First-principles data

GGA-PBE gives a (11-20)-oriented surface of gallium aluminum antimonide (Ga$_{2}$AlSb$_{3}$) (#156) (4.3 Å thick) a conduction band minimum below the vacuum level of 3.74 eV.
GGA-PBEsol predicts that a (110)-oriented surface of stishovite (SiO$_{2}$) (#136) (5.9 Å thick) has a conduction band minimum below the vacuum level of 4.08 eV. When SiO2 (amorphous) is measured, the electron affinity is 0.9 eV (298 K).
GGA-PBE gives a sheet of Ga2TeSe (remark: doubtful) a conduction band minimum below the vacuum level of 4.35 eV.
GGA-PBEsol gives a (001)-oriented film of ytterbium telluride (YbTe) (slab thickness of about 12 Å) (remark: 4f levels left out) a conduction band minimum below the vacuum level of 3.49 eV.
PBE+D3(BJ) gives a free-standing 2D crystal of MoSeS (#164) (4-layer) a conduction band minimum below the vacuum level of 4.63 eV.
GGA-PBEsol predicts that the (100) surface of ZrO2 (P42/nmc) (5.4 Å film) has a conduction band minimum below the vacuum level of 2.16 eV. As measured, ZrO2 (phase not stated) has an electron affinity of 2.4 eV.
GGA-PBEsol predicts that a (11-20)-oriented surface of indium aluminum arsenide (In$_{2}$Al$_{3}$As$_{5}$) (#160) (4.1 Å thick) has a conduction band minimum below the vacuum level of 3.74 eV.
HSE06 hybrid DFT gives a (110)-oriented surface of cubic BP (4.8 Å thick) (remark: doubtful: the step to a band edge, which was taken from another method's bands, may not hold here) a conduction band minimum below the vacuum level of 5.88 eV.